According to BEEF-vdW, Ag₄PtCu₃ in C2/m, No. 12 has an E_form of 0.06 eV/atom.

According to LDA, VRuCoGa in F-43m (remark: doubtful: it includes the strain energy of another functional's geometry) has an E_form of -0.34 eV/atom.

At the PBEsol+D3 level, As substituting for Te (site 1 of 4) in Cd10SSe5Te4 in P1 (1 in 8) (remark: doubtful: it includes the strain energy of another functional's geometry) shows a substitutional energy of 1.09 eV.

At the PBEsol+DMFT level, ZrNbSi₂Bi₂ in P4mm, No. 99 shows a long-time d-shell moment in the paramagnet (maximum over sites) of 0.065 μB, a highest instantaneous on-site magnetic moment of the d electrons of 1.742 μB and a quasiparticle mass renormalisation of 1.040.

At the r²SCAN level, the point defect Mg_{Ga} (site 4 of 4) in Ga₄BNP₄ in R3m, No. 160 (1 out of 12) shows a lattice parameter a of 3.592 Å, a lattice parameter c of 44.90 Å, an average distance from the dopant site to its 4 nearest neighbors of 2.335 Å and a per-atom volume change ΔV/V0 of 0.387 %.

According to GGA-PBEsol, a (1 0 0) slab of YNbSn in P4/nmm, No. 129 (d_slab = 4.2 Å) has a surface energy γ of 1.62 J/m².

At the GGA-PBEsol level, 6H-BaFeO3 in P63/mmc shows a density of states within about 0.4 eV of the Fermi energy of 0.259 states/eV per atom, a spin polarization near the Fermi level of -55.01 % and a maximum site-projected spin moment of 3.416 μB.

At the GGA-PBEsol level, a (101̄1) slab of AlB2-type zirconium diboride (d_slab = 8.6 Å) shows a density of states within about 0.2 eV of the Fermi energy of 0.254 states/eV per atom.

According to HSE06, the point defect Co_{Pt} (next to 6 Zn) in La₂Pt₅Zn₅ in Pmmm, No. 47 (1 out of 10) has a density of states within about 0.4 eV of the Fermi energy of 0.379 states/eV per atom.

At the HSE06 level, SrRuO3 in C2221 shows a density of states within about 0.4 eV of the Fermi energy of 0.364 states/eV per atom.

According to GGA-PBEsol, LaMoO4 in C2/c (remark: without LO-TO splitting) has a highest-frequency Γ mode without LO–TO splitting of 763 1/cm.

At the HSE06+D3(BJ) level, Bi₃SbS₂Se₄ in Pm, No. 6 shows a directionally averaged hole effective mass (harmonic mean) of 0.142 m_0 and a formation energy referenced to the R3̄m phases of Bi₂SSe₂ and Sb₂SSe₂ of 0.592 meV/atom.